Simulation summary

## Zr₃Ir₆FeCo₂ (space group C2/m)
PBEsol results
remark: not the ground state
excess enthalpy over a mechanical mixture of P4/mmm ZrIr₂Co and P4/mmm ZrIr₂Fe: -1.183 meV per atom
Poisson's ratio from the Hill-averaged bulk and shear moduli: 0.277
polycrystalline longitudinal elastic wave velocity v_l: 5.317 km s⁻¹
polycrystalline transverse sound velocity: 2.953 km s⁻¹
elastic-constant Debye temperature T_D: 401.9 K